* CaMg2Ga2N4 [Cm]: PET-MAD-S 1.6 (machine-learned potential) V/N 12.5 Å³/atom